Within PBE+D3(BJ), In3GaSe3S (space group P3m1) (+1% biaxial strain in the (0001) plane) is found to have an energy difference ΔE with respect to the unstrained lattice of 1.408 meV atom⁻¹ and a mean in-plane stress (negative in compression) of 0.836 GPa.
cubic Sr2MgOsO6 (space group No. 225) was studied in GGA-PBEsol, where its mean atomic volume equals 12.2 Å^3/atom.